According to DFT-PBE, Ga₄B₃P₇ (Cm) (ε = +3% along [001], all other strain components zero) has a nearest-neighbor distance averaged over all atoms of 2.133 Å, a minimum distance from Ga to its nearest neighbors of 2.299 Å and a longest Ga bond length in the first coordination shell of 2.465 Å.
According to DFT-PBEsol, Pt₁₀HgPbSi₂ (Pmmm) ((100)-plane biaxial strain: -0.5%) has an a-axis lattice constant of 3.981 Å, a b-axis length of 7.125 Å, a cell parameter along the c axis of 7.870 Å, a ρ of 17.96 g/cm³, a nearest-neighbor distance averaged over all atoms of 2.539 Å and a minimum distance from Pt to its nearest neighbors of 2.426 Å.
At the DFT (LDA) level, MoReS2Se2 (P3m1) shows a V/N of 18 Å3/atom.
According to DFT-PBE, Mg₂GeSiN₄ (Pc) (+3.6% axial strain in the [100] direction) has a computed minimum vertical band gap of 3.530 eV.